First-principles data

According to PBEsol, hexagonal V4InZnC2 (vanadium indium zinc carbide) (P-6m2) has a volume of 12.3 Å³/atom.

According to HSE06, monoclinic Cd2I3Cl3 (C2) (ε_biax = +2% in the (001) plane) has a computed smallest direct gap of 3.562 eV.

According to r2SCAN, monoclinic CsHF (C2/m) (at a pressure of 3 GPa) has a lattice constant a of 5.644 Å, a lattice constant b of 5.644 Å, a lattice constant c of 7.757 Å, a density of 4.396 g/cm³, a mean distance to the nearest neighbour of 1.879 Å and a change in volume of -18.25 %.

At the HSE06 level, orthorhombic AgLaBaS2Se (Cmcm) shows a computed band gap of 2.51 eV.

According to PBEsol, orthorhombic Sr2Cd3O5 (strontium cadmium oxide) (Cmmm) (remark: without LO-TO splitting) has a highest zone-center phonon frequency of 557 cm-1.

At the rev-vdW-DF2 level, hexagonal Sc3Y2GaN6 (scandium yttrium gallium nitride) (P-6m2) shows a hole mass (harmonic mean over directions) of 0.347 m_e.

According to PBEsol, Fr2NbOF5 (I4mm) (-4.5% uniaxial strain along [100], other dimensions held) (remark: without LO-TO splitting) has a highest zone-center phonon frequency of 870 cm-1.

According to r2SCAN, orthorhombic Fe6InPb5 intermetallic (Imm2) has a mean distance from Pb to its 6 nearest neighbours of 2.793 Å.

At the HISS level, trigonal Al2Ga2N3P (P3m1) ([1-100] axis strained uniaxially by +1.6%) shows a computed band gap of 0.00 eV.

According to TPSS, Zr2Co (I4/mcm) has a density of states within about 0.2 eV of the Fermi level of 1.139 states/eV per atom.

At the HSE06 level, monoclinic Ga2Au2S3Se (C2) shows a formation energy of -0.46 eV/atom.

At the PBEsol level, Hf6NiGe2 (P-62m) shows a density of states within about 0.2 eV of the Fermi level of 0.891 states/eV per atom.